Computed values

r²SCAN predicts that cubic ordered Ba0.25Ca0.75O in Pm-3m has a volumetric mass density of 4.15 g/cm³ and a cohesive energy of the solid of 5.37 eV per atom.